Calculated properties

Q: What does ωB97X-D3(BJ) give for the gas-phase InHCl2···BH3 adduct formed prior to ligand exchange to InH2Cl and BH2Cl (in the singlet electronic state)?
A: The distance between the B and Cl atoms that become bonded in the reaction is 3.99 Å and the B–Cl Mayer BO (bond made in the reaction) is 0.00.

Q: What does ωB97X-D3(BJ) give for an intermediate complex in the ligand exchange WH(O)Cl3 + BH3 → WH2(O)Cl2 + BH2Cl in the gas phase (singlet spin state, old bonds retained alongside the new)?
A: The distance between the B and Cl atoms that become bonded in the reaction is 1.89 Å and the B–Cl Mayer BO (bond made in the reaction) is 0.86.

Task: estimate the ωB97X-D3(BJ) result for the gas-phase TaH(CH3)3Cl···BH3 adduct formed prior to ligand exchange to TaH2(CH3)3 and BH2Cl (in the singlet electronic state).
Answer: distance between the B and Cl atoms that become bonded in the reaction 3.49 Å and B–Cl Mayer BO (bond made in the reaction) 0.00